Calculations on the point defect As_Ge (6-fold site) in rhombohedral Al6Ge5 (R-3c, rhombohedral) (1 out of 30) with DFT-HSE06 yield a calculated widest gap in the density of states around EF of 0.780 eV and a calculated E_LUMO − E_HOMO of 0.000 eV. Calculations on δ-TaNO (110) (9.7 Å slab) with SevenNet-l3i5 (machine-learned potential) yield a specific surface energy of 1.61 J/m². Calculations on rhombohedral TiVO3 (R3c, rhombohedral) with DFT-r2SCAN yield a maximum spin magnetic moment on a single atom of 2.129 μB. With DFT-r2SCAN, we obtain for Na2LaSbTeS3 (Pm) a mean atomic volume of 26.5 Å^3/atom. With r²SCAN+rVV10, we obtain for the (11-20) surface of RuPt (R-3m) (8.1 Å film) (remark: doubtful: it includes the strain energy of another functional's geometry) a specific surface energy of 2.83 J/m². Calculations on a freestanding sheet of rhombohedral Na2UI6 (R-3, rhombohedral) (layer number N = 1) with r²SCAN+SOC yield an EA of 5.38 eV. Calculations on monoclinic CoPt3Ni2 (C2/m, monoclinic) with DFT-PBEsol yield a mean atomic volume of 12.9 Å^3/atom. Calculations on Bi substituting for Te (site 2 of 2) in Cu2CdSnSTe3 (Cm) (1 in 12) with DFT-PBEsol yield an energy of substitution of 1.15 eV. With SOGGA, we obtain for tetragonal Cu2ZnCl4 (I-42m, tetragonal) (remark: doubtful) an average ε∞ of 3.916 and a directionally averaged long-wavelength refractive index of 1.979. With DFT-r2SCAN, we obtain for the point defect Co_Fe⁰ (site 1 of 3) in cubic Fe14CoPt (Pm-3m, cubic) (pure-element reservoirs, 32-atom supercell) an energy of formation of -0.46 eV. Calculations on the (11-20) surface of MgCd3S3Se (P3m1) (6.2 Å film) with DFT-PBEsol yield a calculated Eg of 2.14 eV. With DFT-HSE06, we obtain for the point defect Cd_Al (site 1 of 5) in trigonal InAl5AsSb5 (P3m1, trigonal) (1 out of 20) a calculated E_LUMO − E_HOMO of 0.000 eV.